Y2Sb2O (space group C2/m); r2SCAN+rVV10 (remark: metallic, and in good metals electrons carry most of the heat); bulk over shear modulus 1.85; longitudinal sound speed 4.26 km/s; transverse sound speed 2.39 km/s; mean sound speed 2.66 km/s; Debye temperature 272 K; minimum lattice thermal conductivity 0.60 W/(m K)
CeBiOS2 (space group P4/nmm); r2SCAN+rVV10; mean Bader basin volume (Ce) 18.2 Å³; mean Bader basin volume (Bi) 22.8 Å³; mean Bader basin volume (O) 11.9 Å³; mean Bader basin volume (S) 27.8 Å³
In3CrF6 (indium chromium fluoride) (space group R-3); HSE06; calculated least direct gap 2.13 eV
RuO(PO4) (space group C2/c); r2SCAN; bulk over shear modulus 1.31; longitudinal sound speed 6.43 km/s; transverse sound speed 3.95 km/s; mean sound speed 4.36 km/s; Debye temperature 573 K; minimum lattice thermal conductivity 1.6 W/(m K)